Calculated properties

According to r²SCAN+rVV10, BiSbTeS₂ (space group R3m) has a net magnetic moment of 0.0 μB/atom.

At the DFT (r2SCAN) level, BiZn2VO6 (space group P-1) shows a volume of 13 Å³/atom.

At the perturbation theory (r²SCAN) level, Cs₂TlBiBr₆ (space group P2₁/c) (temperature: 300, bands: hse06, carriers: holes, doping: 19) shows an electronic permittivity, as AMSET was given it of 4.0.

According to r²SCAN+rVV10, AgHgGaSe₃ (space group C222₁) has a volume of 25 Å³/atom.

At the DFT (r2SCAN) level, LaCuZn (space group P-6m2) shows a volume of 22 Å³/atom.

According to DFT (r2SCAN), SiN2 (space group Pa-3) has a density of 4.26 g/cm³, an energy above competing phases of 375 meV/atom and a cohesive energy of 5.37 eV/atom.

According to DFT (r2SCAN), NaGaS₂ (space group I4̄2d) has a volume of 23 Å³/atom.

According to DFT (r2SCAN), Sr3AlHO4 (space group I4/mcm) has a net magnetic moment of 0.0 μB/atom.

According to r²SCAN+rVV10, Li₃AlAs₂ (space group Ibam) has a volume of 18 Å³/atom.

At the r²SCAN with spin-orbit coupling level, IrI₂Cl (space group C2/m) shows a band gap with spin-orbit coupling in r2SCAN of 1.40 eV.

At the PBEsol, of the electrons alone, at long wavelengths level, TlCuThTe₃ (space group Cmcm) shows a refractive index of 3.404 and a birefringence of 0.354.

At the DFT (r2SCAN) level, ScPtCu₄ (space group F4̄3m) shows a density of 10.27 g/cm³, an energy above competing phases of 20 meV/atom, a cohesive energy of 4.63 eV/atom and a states at Fermi level of 0.76 per eV per atom.

At the DFT (r2SCAN) level, Cd(BH4)2 (space group P-4n2) shows a formation energy of 0.0 eV/atom.

At the DFT (r2SCAN) level, HfNiSn half-Heusler shows a density of 10.53 g/cm³, an energy above competing phases of -199 meV/atom and a cohesive energy of 5.44 eV/atom. Measurements on it find a density of 10.5 g/cm³ (AgAsMg type, powder, X-ray density).

At the r²SCAN+rVV10 level, BiNbSe₂ (space group P6̄m2) shows a share of sunlight that a flat surface absorbs of 47 %, a plasmonic quality −ε1/ε2 at 633 nm of 0.00 and a reflectance at 633 nm of 41 %.

At the DFT (r2SCAN) level, LiCd₂Ga (space group Fm3̄m) shows a density of 6.72 g/cm³, a cohesive energy of 1.75 eV/atom and a states at Fermi level of 0.238 per eV per atom.